First-principles data

We ran HSE06 on As1 Rh1 Sb1 [P21/c] and found that its calculated smallest direct band-gap energy E_g,dir is 0.75 eV and its calculated E_g^SOC is 0.60 eV. Measurements on it find a band gap of 0.4 eV (ceramic, 300 to 500 K, thermal gap, approximate, resistivity vs temperature) and a band gap of 0.4 eV (ceramic, 300 to 500 K, approximate thermal gap, sintered sample, resistivity vs temperature).